First-principles data

According to DFT (r2SCAN), ZrVMo (P3m1) (on the lattice of ZrNbMo) (remark: without LO-TO splitting) has a highest Γ-point phonon frequency of 212 cm^-1. According to DFT (r2SCAN), trigonal Rb₂LiRhBr₆ (P3̄m1) (+2% uniaxial strain along [11-20]) (remark: without LO-TO splitting) has a highest Γ-point phonon frequency of 287 cm^-1. According to DFT (LDA), tetragonal RaAuSF (P4/nmm) (remark: without LO-TO splitting) has a highest Γ-point phonon frequency of 280 cm^-1. At the DFT (r2SCAN) level, AgAu2TeSe3I (Cm) (+3% uniaxial strain along [001]) (remark: without LO-TO splitting) shows a highest Γ-point phonon frequency of 220 cm^-1. At the DFT (PBEsol) level, monoclinic K₃RbCu₂Sb₂ (Pm) (remark: without LO-TO splitting) shows a highest Γ-point phonon frequency of 247 cm^-1. According to DFT (PBEsol), orthorhombic Be₂HgZnTe₄ (Pmm2) (remark: without LO-TO splitting) has a highest Γ-point phonon frequency of 453 cm^-1. At the DFT (LDA) level, Ni2AuSn (Fm-3m) (remark: without LO-TO splitting) shows a highest Γ-point phonon frequency of 205 cm^-1. At the HSE06+D3(BJ) level, monoclinic ThSe₂Cl₂ (C2/m) (+3% biaxial strain in the (001) plane, other dimensions held) (remark: without LO-TO splitting) shows a highest Γ-point phonon frequency of 302 cm^-1.